Computed values

## monoclinic Y4Ta12O35S (space group Cm), temperature: 300
PET-OMAD, anharmonic (SCPH), on a structure that the potential relaxed and DFT didn't results
anharmonicity σ, without zero-point motion, at 300 K by SCPH in a learned potential: 0.21

## tetragonal Li2PbGeS4 (space group I-42m), temperature: 300
PET-MAD, anharmonic (SCPH), on a structure that the potential relaxed and DFT didn't results
anharmonicity σ, without zero-point motion, at 300 K by SCPH in a learned potential: 0.28

## tetragonal Li2SrGeS4 (space group I-42m), temperature: 300
PET-MAD, anharmonic (SCPH), on a structure that the potential relaxed and DFT didn't results
anharmonicity σ, without zero-point motion, at 300 K by SCPH in a learned potential: 0.22